Simulation summary

According to DFT-PBEsol, alpha-Li2O (-1% axial strain in the [001] direction) has a strain energy of 0.684 meV/atom and a uniaxial normal stress (compression negative) of -2.076 GPa.

At the DFT-PBEsol level, TlCdRhCl6 (P312) (-1% biaxial strain in the (10-10) plane) shows a strain energy of 0.499 meV/atom and a mean in-plane stress (negative in compression) of -0.292 GPa.

At the DFT-PBEsol level, tetragonal CdZnGeSe4 (No. 82) (-1.2% axial strain in the [100] direction) shows a strain energy of 0.321 meV/atom and a uniaxial normal stress (compression negative) of -0.339 GPa.

At the PET-OMat-S (machine-learned potential) level, Co2Si (Fm-3m) (-1% biaxial strain in the (001) plane) shows a strain energy of 2.265 meV/atom and a mean in-plane stress (negative in compression) of -2.970 GPa.

According to DFT-r2SCAN, stannite Cu2HgSnS4 (+1.5% biaxial strain parallel to (001)) has a strain energy of 2.066 meV/atom and a mean in-plane stress (negative in compression) of 1.031 GPa.

According to DFT-PBEsol, In2Al5As4Bi3 (R3m) (+0.8% uniaxial strain along [1-100]) has a strain energy of 0.399 meV/atom and a uniaxial normal stress (compression negative) of 0.572 GPa.

At the DFT-r2SCAN level, hexagonal MoN2 (No. 187) (+0.75% biaxial strain parallel to (0001)) shows a strain energy of 1.965 meV/atom and a mean in-plane stress (negative in compression) of 4.847 GPa.

According to DFT-r2SCAN, CaMgSeS (Amm2) (-3.6% uniaxial strain along [010], other dimensions held) has a strain energy of 8.631 meV/atom and a uniaxial normal stress (compression negative) of -3.349 GPa.

At the DFT-PBEsol level, rhombohedral LaFeO3 (No. 167) (-2% axial strain in the [0001] direction) (remark: doubtful) shows a strain energy of 3.049 meV/atom and a uniaxial normal stress (compression negative) of -4.339 GPa.

At the DFT-PBEsol level, cubic In3AlN4 (No. 215) (-1% biaxial strain parallel to (001)) shows a strain energy of 1.621 meV/atom and a mean in-plane stress (negative in compression) of -1.720 GPa.

At the GAM level, AgAlO2 (P63/mmc) (-1.5% biaxial strain in the (11-20) plane) shows a strain energy of 6.216 meV/atom and a mean in-plane stress (negative in compression) of -5.510 GPa.

At the SG4 level, KZrF5 (Immm) (-1% biaxial strain in the (001) plane) shows a strain energy of 1.947 meV/atom and a mean in-plane stress (negative in compression) of -1.058 GPa.

According to r²SCAN+D4, orthorhombic MgZnO2 (No. 31) (-0.8% biaxial strain parallel to (001)) has a strain energy of 0.827 meV/atom and a mean in-plane stress (negative in compression) of -0.982 GPa.

According to PBEsol+D3(BJ), orthorhombic B4PAs2Sb (No. 25) (ε_biax = +1% in the (100) plane, all other strains zero) has a strain energy of 3.018 meV/atom and a mean in-plane stress (negative in compression) of 3.635 GPa.

At the DFT-PBEsol level, tetragonal Na2TlNbO4 (No. 121) (-1% biaxial strain parallel to (001)) shows a strain energy of 0.589 meV/atom and a mean in-plane stress (negative in compression) of -0.557 GPa.

According to PET-MAD-S 1.6 (machine-learned potential), tetragonal Ga2Te5 (No. 87) (applied [001]–[110] shear of +2.4%) has a strain energy of 0.920 meV/atom and a shear stress σ_s of 0.368 GPa.